| crystal | space group | system | method | remark | result |
|---|---|---|---|---|---|
| AgCd2Ga | R3m | on the lattice of AgZn2Ga | PBEsol | - | mean density of states in a window of roughly ±0.2 eV centred on EF 0.252 states/eV per atom; average vF 10.54 10⁵ m/s |
| tetragonal As2Co2HfZr | #115 | at the lattice parameters of HfZrIr2As2 | HSE06 | without LO-TO splitting | highest Γ-point phonon frequency 213 cm-1 |
| TaCo2B2 | I4/mmm | -2.25% biaxial strain in the (110) plane | revTPSS | - | mean density of states in a window of roughly ±0.2 eV centred on EF 0.496 states/eV per atom |
| tetragonal CeClTe | #129 | - | r2SCAN | - | theoretical band-gap energy 0.0 eV |